crystal  space group  system  method  ΔE_ads(NH) at the r²SCAN level [eV]  ΔE_ads(NH₂) at the r²SCAN level [eV]  NH adsorption energy minus NH₂ adsorption energy with the r2SCAN meta-GGA functional [eV]
V₄GaGeC₂ (101̄0) surface  P6̄m2, no. 187  slab: large  r2SCAN  -0.71  -0.49  -0.22